Calculated properties

Pca2_1 Hf₀.₅Zr₀.₅O₂ (001) slab in vacuum (12 cation layers), polar c axis, layer-by-layer Hf/Zr ordering, OH⁻ and H⁺ adsorbed on the positive and negative faces respectively, each at 1 per 26 Å² | r2SCAN on r2SCAN+rVV10 geometries (remark: not checked against measurements) | surface energy (mean of both faces, relative to the crystal and free H2O at 0 K): 1.29 J/m2 | energy relative to the bulk monoclinic (P21/c) phase and free H2O at 0 K: 232.7 meV per cation | energy of the crystal that it was cut from relative to the bulk monoclinic (P21/c) phase: 55.3 meV per cation
unsupported (011) nanosheet comprising 8 cationic layers of m-HfO₂ (P21/c), 1 × (O → NH) per face per cell, cell area 37 Å² | r2SCAN on r2SCAN+rVV10 geometries (remark: not checked against measurements) | surface energy (mean of both faces, relative to the crystal and free NH3 and H2O at 0 K): 2.19 J/m2 | energy relative to the bulk monoclinic (P21/c) phase and free NH3 and H2O at 0 K: 635.9 meV per cation | energy change from the bare film (per O replaced by NH, taking up NH3 and giving off H2O, negative if favorable): 1.012 eV
unsupported (011) nanosheet comprising 8 cationic layers of m-ZrO₂ (P21/c), with 1 adsorbed HCl per face in a 38 Å² surface unit cell | LDA on r2SCAN+rVV10 geometries (remark: not checked against measurements) | surface energy (mean of both faces, relative to the crystal and free HCl at 0 K): 0.54 J/m2 | energy relative to the bulk monoclinic (P21/c) phase and free HCl at 0 K: 159.9 meV per cation | energy change from the bare film (per HCl taken up, negative if favorable): -2.720 eV